| compound | symmetry | case | theory | remark | result |
|---|---|---|---|---|---|
| rhombohedral NaAgCaPbCl₆ | R3, no. 146 | - | PBEsol+D3(BJ) | - | calculated band gap 3.55 eV |
| tetragonal BeZnSe₂ | P4̄m2, no. 115 | +2% uniaxial strain along [001], other dimensions held | PBEsol | - | energy relative to the unstrained cell 2.210 meV/atom; uniaxial stress, positive in tension 2.149 GPa |
| cubic Hf₃InB | Pm3̄m, no. 221 | - | HSE06 | - | density of states within about 0.2 eV of the Fermi level 0.379 states/eV per atom; shear modulus (Hill average) 100.7 GPa; Young's modulus (Hill average) 240.8 GPa; elastic constant C11 304.7 GPa; elastic constant C12 45.80 GPa; elastic constant C44 85.00 GPa |
| orthorhombic SnGe₅Si₂ | Cmm2, no. 35 | +3% biaxial strain in the (001) plane | PET-OMat-S (machine-learned potential) | - | lowest optical phonon at the zone centre (negative if imaginary) 67.68 cm⁻¹ |
| tetragonal Al₄AsSb₃ | P4̄m2, no. 115 | +1% uniaxial strain along [100] | RS-DDH | - | calculated band gap 1.35 eV |
| rhombohedral FrInSe₂ | R3̄m, no. 166 | - | r2SCAN+D3(BJ)-ATM | - | electron effective mass 0.14 m_e |
| rhombohedral Sc₂In₂YN₅ | R3m, no. 160 | - | PET-OMat-S (machine-learned potential) | - | bulk modulus 170 GPa |
| tetragonal Sc₂HfVO | P4/mmm, no. 123 | - | r2SCAN | not the ground state | density of states within about 0.2 eV of the Fermi level 0.748 states/eV per atom; spin polarisation near the Fermi level -4.63 %; largest spin moment on one atom 2.272 μB |
| trigonal Mg₂Hg₂SSe₃ | P3m1, no. 156 | -1% biaxial strain in the (10-10) plane | HSE06 | without LO-TO splitting | highest zone-center phonon 351 cm-1 |
| tetragonal LaCuAgGe₂ | I4̄m2, no. 119 | - | r2SCAN | - | resistivity at 300 K 18.0 μΩ cm |
| tetragonal FeGe₂ | P4₂/mnm, no. 136 | - | PBEsol | - | bulk modulus 131 GPa |
| In4AsPBi2 | I-4 | +1.5% biaxial strain in the (001) plane | r2SCAN | - | energy relative to the unstrained cell 2.747 meV/atom; mean in-plane stress, positive in tension 0.894 GPa |